First-principles data

| crystal | space group | system | theory | remark | static relative permittivity | experimental value |
|---|---|---|---|---|---|---|
| MgCd$_2$S$_3$ | Cmc2$_1$, no. 36 | - | DFT-PBEsol | - | 8 | - |
| Rb$_2$S | P6$_3$/mmc, no. 194 | keeping the K$_2$S lattice | DFT-PBEsol | doubtful | 14 | - |
| Mg3CdO4 | Pm-3m | -1% biaxial strain in the (001) plane | DFT-PBEsol | - | 18 | - |
| RbKHgO$_2$ | I4mm, no. 107 | - | DFT-PBE | - | 8 | - |
| Mg$_2$ZnO$_3$ | P$\bar{3}$m1, no. 164 | +1% [0001] uniaxial strain | DFT-PBE | - | 16 | - |
| Cd$_3$BeS$_2$Se$_2$ | Cmm2, no. 35 | - | DFT-r2SCAN | - | 9 | - |
| Si2N2O | Cmc21 | +2.4% biaxial strain in the (010) plane, other dimensions held | DFT-PBEsol | - | 6 | Si2N2O (Cmc21): static permittivity = 6.1 (ceramic, sintered with lithium oxide additive) |
| ceria (CeO$_2$) | - | - | DFT-PBEsol | - | 28 | static permittivity = 21 |